Calculated properties

## dialuminum trisulfide in Cc, No. 9
r2SCAN results
electron density of states mass: 0.47 m_e
effective density of conduction states at 300 K: 8.1e+18 per cm³
distance to the next conduction band: 0.81 eV
hole mass: 3.0 m_e
hole density of states mass: 3.5 m_e
effective density of valence states at 300 K: 1.7e+20 per cm³

## La6AlSe5 in C2/m
r2SCAN+rVV10 results
resistivity times mean free path along worst axis: 25.1 ×10⁻¹⁶ Ω m²

## BaPtSn in C2/m, No. 12
HSE06 results
calculated band gap: 0.00 eV

## YIr2B2 in Fddd, No. 70
r2SCAN results
states at the Fermi level: 0.42 per eV per atom

## Cs2PbF5 in Immm
r2SCAN results
states at the Fermi level: 0.14 per eV per atom

## thorium titanate in C2/c, No. 15
r2SCAN results
mean Bader basin volume (Th): 17.3 Å³
mean Bader basin volume (Ti): 6.8 Å³
mean Bader basin volume (O): 13.1 Å³

## Y5Sc4Rh4 in I4/m, No. 87
r2SCAN results
formation energy: -0.61 eV per atom

## Cs2Li2CeS4 in C2/m
r2SCAN + SOC results
valence spin splitting: 0.00 meV
valence spin splitting coefficient α: 0.00 eV Å
conduction spin splitting: 0.00 meV
conduction spin splitting coefficient α: 0.00 eV Å

## Ta2BAs in P63/mmc, No. 194
r2SCAN results
absorption of a small sphere in water (400 to 700 nm): 12 μm²/μm³
absorption of a small sphere in water (700 to 1350 nm): 4.9 μm²/μm³

## ZrPd5Ga2 in I4/mmm, No. 139
r2SCAN results
field gradient Vzz (Zr): -1.14 ×10²¹ V/m²
field gradient's asymmetry (Zr): 0.00
quadrupole coupling size (Zr): 4.84 MHz
highest NQR line (Zr): 1.45 MHz
field gradient Vzz (Ga): -3.36 ×10²¹ V/m²
field gradient's asymmetry (Ga): 0.00

## Ag3ReBr8 in C222
r2SCAN+rVV10 results
formation energy: -0.39 eV per atom

## BaPd3Al2 in P6/mmm, No. 191
r2SCAN results
quadrupole coupling size (Pd): 106 MHz
highest NQR line (Pd): 29.5 MHz
field gradient Vzz (Al): -2.24 ×10²¹ V/m²
field gradient's asymmetry (Al): 0.00
quadrupole coupling size (Al): 7.94 MHz
highest NQR line (Al): 2.38 MHz

## BaScAu2Sb2 in P-3m1, No. 164
r2SCAN+rVV10 results
formation energy: -0.84 eV per atom

## Fr2RbTaTe4 in I-42m, No. 121
r2SCAN+rVV10 results
nearest neighbours (Ta–Te): 2.62 Å
nearest neighbours (Rb–Te): 3.55 Å
nearest neighbours (Fr–Te): 3.78 Å

## BaSr4Fe5O15 in Cmmm
HSE06 results
sizes of the largest moments within atomic spheres (Fe): 3.62 μB

## Zr2Au3Al4 in Cmce
r2SCAN results
formation energy: -0.61 eV per atom